Simulation summary

Y₂GeI₂ [R-3m, no. 166]; DFT-HSE06; mobility of electrons along the channel 138 cm²/(V s); rate at which polar phonons scatter the channel's electrons 52.5 per ps
YBi₃S₆ [R-3, no. 148], carriers: electrons, level: amset-hse06, length: 25, thickness: 8, oxide: 2, gates: 2, supply: 1.5, off: -16, permittivity: 32; DFT-HSE06; mobility of electrons along the channel 7.2 cm²/(V s); rate at which polar phonons scatter the channel's electrons 159.9 per ps
YBi₃Se₆ [R-3, no. 148]; DFT-HSE06; mobility of electrons along the channel 8.8 cm²/(V s); rate at which polar phonons scatter the channel's electrons 155.6 per ps